DFT results

Task: estimate the DD-PBE0 on HSE06 geometries result for the vacancy–N complex (V_O–N_O) in hexagonal lanthana (q = 0, S = 1/2, at the O site with 6 La neighbors (avg. 2.73 Å) and the O site with 4 La neighbors (avg. 2.39 Å), approximately Cs symmetry).
Answer: total spin population on the La atoms 0.74 electrons, total spin population on the N atoms 0.03 electrons and total spin population on the O atoms 0.23 electrons